First-principles data

## CoO10P2Ti2 [P2_1/c, monoclinic]
r2SCAN+U results
remark: without scattering by spins
lattice thermal conductivity along a at 300 K by the Boltzmann equation in r2SCAN+U: 5.14 W/(m K)
lattice thermal conductivity along b at 300 K by the Boltzmann equation in r2SCAN+U: 4.22 W/(m K)
lattice thermal conductivity along c at 300 K by the Boltzmann equation in r2SCAN+U: 4.57 W/(m K)
lattice thermal conductivity in its best direction at 300 K by the Boltzmann equation in r2SCAN+U: 5.55 W/(m K)
mean lattice thermal conductivity with one isotope of each element at 300 K by the Boltzmann equation in r2SCAN+U: 4.78 W/(m K)

## B2MoTa [Amm2, orthorhombic]
the Boltzmann equation for a metal (on r2SCAN's electron-phonon coupling, with PBEsol's spin-orbit correction) results
mean free path of electrons at 300 K: 6.9 nm
phonon-limited resistivity at 300 K: 15.56 μΩ cm
resistivity at 300 K of a square wire 8 nm wide in r2SCAN, with any correction for spin-orbit coupling: 22.9 μΩ cm
Drude lifetime of the electrons at 300 K in r2SCAN, with any correction for spin-orbit coupling: 9.0 fs
ratio of the highest to the lowest resistivity by direction in r2SCAN, with any correction for spin-orbit coupling: 1.62
phonon-limited resistivity at 300 K along the best direction in r2SCAN, with any correction for spin-orbit coupling: 13.19 μΩ cm

## Na4S5Zn3 [C2, monoclinic]
r²SCAN results
formation energy: -1.08 eV per atom

## Ba3Sn2 [P4/mbm, tetragonal], temperature: 300
Boltzmann equation in r2SCAN results
mean width of the phonons, as a share of their frequency, at 300 K by the Boltzmann equation in r2SCAN: 2.11 %
share of the lattice thermal conductivity that is tunnelling between modes at 300 K by the Boltzmann equation in r2SCAN: 8.12 %

## CdI2-type Se2Zr
r2SCAN+rVV10 results
lattice thermal conductivity along a at 300 K by the Boltzmann equation in r2SCAN: 11.01 W/(m K)
lattice thermal conductivity along b at 300 K by the Boltzmann equation in r2SCAN: 11.01 W/(m K)
lattice thermal conductivity along c at 300 K by the Boltzmann equation in r2SCAN: 2.22 W/(m K)
free path beyond which half of the heat is carried at 300 K by the Boltzmann equation in r2SCAN: 52.6 nm
mean lattice thermal conductivity with one isotope of each element at 300 K by the Boltzmann equation in r2SCAN: 8.22 W/(m K)
share of the heat-carrying phonons' scattering that is by four-phonon collisions at 300 K by the Boltzmann equation in r2SCAN: 6.0 %

## olivine-type Ca2Se4Si
r²SCAN results
formation energy: -1.55 eV per atom

## AgFeO7V2 [P-1, triclinic]
r²SCAN results
free path beyond which half of the heat is carried at 300 K by the Boltzmann equation in r2SCAN: 2.3 nm
share of the heat-carrying phonons' scattering that is by four-phonon collisions at 300 K by the Boltzmann equation in r2SCAN: 24.6 %

## OSn3Ti5 [P6_3/mcm, hexagonal]
linear response in r2SCAN results
electron-phonon coupling λ: 0.39

## AlBr6Cs2Hg [Fm-3m, cubic]
G0W0@r2SCAN results
narrowing of the bands at the Fermi level by G0W0 from r2SCAN: -2 %
occupied bandwidth by G0W0 from r2SCAN: 7.90 eV
quasiparticle weight Z at the Fermi level by G0W0 from r2SCAN: 0.592

## BaI2O6 [C2/c, monoclinic]
HSE results
computed band gap: 5.03 eV

## KN5 [Cmcm, orthorhombic]
r²SCAN results
formation energy: 0.03 eV per atom

## Cu3La2Pt [Imm2, orthorhombic], gap: HSE06, wavelength: 193, period: 100, width: 30, height: 150
Meep, on PBEsol results
wire-grid extinction ratio at 193 nm: 11.7 dB
wire-grid transmittance at 193 nm: 25 %

## Y3CuSnSe7 [P63]
r2SCAN+rVV10 results
lattice thermal conductivity along a at 300 K by the Boltzmann equation in r2SCAN: 0.86 W/(m K)
lattice thermal conductivity along b at 300 K by the Boltzmann equation in r2SCAN: 0.86 W/(m K)
lattice thermal conductivity along c at 300 K by the Boltzmann equation in r2SCAN: 0.91 W/(m K)
free path beyond which half of the heat is carried at 300 K by the Boltzmann equation in r2SCAN: 14.8 nm
mean lattice thermal conductivity with one isotope of each element at 300 K by the Boltzmann equation in r2SCAN: 0.88 W/(m K)
share of the heat-carrying phonons' scattering that is by four-phonon collisions at 300 K by the Boltzmann equation in r2SCAN: 10.4 %

## B2CoMn2 [Cmmm, orthorhombic]
r²SCAN results
density: 6.89 g/cm³
energy above competing phases: 39 meV/atom
cohesive energy: 5.09 eV/atom
states at Fermi level: 0.34 per eV per atom

## BaCaBi [I4/mmm]
r2SCAN+rVV10, with independent particles results
film's extinction coefficient k at 365 nm: 2.23
film's refractive index n at 365 nm: 2.67

## Zr5N6 [C2/m]
r²SCAN results
density: 6.33 g/cm³
energy above competing phases: 28 meV/atom
cohesive energy: 7.03 eV/atom
states at Fermi level: 0.25 per eV per atom

## AlCY [Cmcm, orthorhombic], wavelength: 1550, thickness: 10
r²SCAN results
least plasma energy over polarisations: 2.32 eV
ratio of the second-greatest to the greatest of the three principal plasma energies: 0.74
reflectance at 1550 nm: 50 %
plasmonic quality −ε1/ε2 at 1550 nm: 0.00
lightness L*: 70
redness a*: 1

## C5NbZr4 [R-3m, rhombohedral]
r²SCAN results
formation energy: -0.94 eV per atom

## Os2TaTi [Fm-3m, cubic]
r²SCAN results
spin polarisation of the current, negative for the minority spin: 0.00 %
lowest plasma frequency of any direction: 4.59 eV
highest plasma frequency of any direction: 4.59 eV
resistivity times mean free path: 11.0 10⁻¹⁶ Ω m²
resistivity times mean free path, along the best axis: 11.0 10⁻¹⁶ Ω m²
resistivity times mean free path, along the worst axis: 11.0 10⁻¹⁶ Ω m²

## Nb3N2 [R-3c], temperature: 300, mass of: N, mass: 56.0
Boltzmann equation in r2SCAN+rVV10, with N's mass set to 56 results
remark: without scattering by electrons; metallic, and in good metals electrons carry most of the heat; the lattice part leaves out scattering by electrons, so may be too high
lattice thermal conductivity along b at 300 K by the Boltzmann equation in r2SCAN, with one element's mass changed: 29.04 W/(m K)
lattice thermal conductivity along c at 300 K by the Boltzmann equation in r2SCAN, with one element's mass changed: 32.51 W/(m K)

## BLaO3 [Pnma, orthorhombic]
perturbation theory (r2SCAN) results
electronic permittivity, as AMSET was given it: 3.6

## FeMo2O8Tl [Pnma, orthorhombic]
r2SCAN+U results
remark: without LO-TO splitting
highest zone-center phonon: 970 cm⁻¹

## OSb2Se2 [P4/nmm, tetragonal]
rev-vdW-DF2 results
computed band gap: 0.00 eV

## AuPd7 [Fm-3m, cubic]
r²SCAN results
formation energy: -0.02 eV per atom